First-principles data

With DFT-LDA, we obtain for GeC3 in Imm2 (remark: doubtful: it includes the strain energy of another functional's geometry) a ΔHf of 0.68 eV/atom.
Calculations on C2INO in P-1 (at 8 GPa) with rVV10 yield a calculated Eg^dir of 0.694 eV.
With MACE-MPA-0 (machine-learned potential), we obtain for rhombohedral Na2ScO6Cl in R-3, no. 148 an incompressibility of 111 GPa.
With GGA-PBEsol, we obtain for trigonal Cs3ClBr2 in P-3m1, no. 164 a C33 of 17.79 GPa, a C44 of 10.15 GPa, a νH of 0.303, a longitudinal wave velocity of the polycrystalline aggregate of 2.406 km/s, a polycrystalline transverse sound velocity of 1.280 km/s and a Debye temperature from elastic wave velocities of 119.9 K.